Formula  Symmetry  Case  Theory  Distance from B to Ga (the nearest Ga) [Å]  Stretching force constant between B and Ga (the nearest Ga) [eV/Å²]  Distance from B to As (the 3 nearest As) [Å]  Stretching force constant between B and As (the 3 nearest As) [eV/Å²]
zinc-blende GaAs  F-43m  interstitial B, charge +1  DFT (r2SCAN)  1.95  15.0  2.13  5.6